* perovskite BaTiO3 with 6 Pb for Ba in 8 formula units, one quasi-random cell, stress-free, space group P4mm, pseudocubic axes a ≤ b ≤ c: PBEsol on r²SCAN+rVV10 geometries (remark: not checked against measurements) mean Born effective charge of Pb along a 3.64 e, mean Born effective charge of Pb along b 3.64 e, mean Born effective charge of Pb along c 3.55 e, mean Born effective charge of Ba along a 2.96 e, mean Born effective charge of Ba along b 2.96 e, mean Born effective charge of Ba along c 2.84 e